Calculated properties

zinc-blende InP (F-43m), C on P's site next to P on In's site, charge 0, spin 1/2, about Cs symmetry, nucleus: In with 4 P at 2.56 to 2.58 Å, 2.58 Å from the atom with the most spin by DFT-HSE06 (remark: the isotropic part lacks core polarization) → principal ¹¹⁵In hyperfine coupling constant of smallest magnitude 217 MHz, A(¹¹⁵In) principal value (second largest in magnitude) 223 MHz, largest-magnitude principal value of the ¹¹⁵In hyperfine tensor 260 MHz
bixbyite indium oxide, vanadium atom occupying an In lattice site, charge +1, spin 1/2, on the In site with 6 O at a mean 2.19 Å, about C2 symmetry, nucleus: In with 6 O at 2.11 to 2.26 Å, 3.83 Å from the atom with the most spin, mean of 2 alike by DFT-HSE06 (remark: the isotropic part lacks core polarization) → principal ¹¹⁵In hyperfine coupling constant of smallest magnitude 17.1 MHz, A(¹¹⁵In) principal value (second largest in magnitude) 17.6 MHz, largest-magnitude principal value of the ¹¹⁵In hyperfine tensor 19.0 MHz
monoclinic hafnium oxide, In atom occupying a Hf lattice site next to a Si atom occupying a Hf lattice site, charge 0, spin 1/2, about C1 symmetry, nucleus: In with 6 O at 2.09 to 2.32 Å, part of the defect, 2.95 Å from the atom with the most spin by DFT-HSE06 (remark: a lower, rearranged state exists; the isotropic part lacks core polarization) → principal ¹¹⁵In hyperfine coupling constant of smallest magnitude -10.0 MHz, A(¹¹⁵In) principal value (second largest in magnitude) -12.9 MHz, largest-magnitude principal value of the ¹¹⁵In hyperfine tensor -13.4 MHz
IGZO (InGaZnO₄) (P2/m), oxygen divacancy, Ga and Zn ordered in rows, charge +1, spin 1/2, on the O site with 3 In and 1 Zn at a mean 2.12 Å and the O site with 3 In and 1 Zn at a mean 2.12 Å, about C2h symmetry, nucleus: In with 4 O at 2.17 to 2.26 Å, 3.3 Å from the atom with the most spin, mean of 2 alike by DFT-HSE06 (remark: this charge is never the stable one; the isotropic part lacks core polarization) → principal ¹¹⁵In hyperfine coupling constant of smallest magnitude -257 MHz, A(¹¹⁵In) principal value (second largest in magnitude) -346 MHz, largest-magnitude principal value of the ¹¹⁵In hyperfine tensor -351 MHz
rutile tin dioxide, In atom occupying a Sn lattice site next to an In atom occupying a Sn lattice site, charge 0, spin 1, about Cs symmetry, nucleus: In with 6 O at 2.07 to 2.30 Å, part of the defect, 2.25 Å from the atom with the most spin by DFT-HSE06 (remark: the isotropic part lacks core polarization) → principal ¹¹⁵In hyperfine coupling constant of smallest magnitude -50.3 MHz, A(¹¹⁵In) principal value (second largest in magnitude) -50.4 MHz, largest-magnitude principal value of the ¹¹⁵In hyperfine tensor -53.7 MHz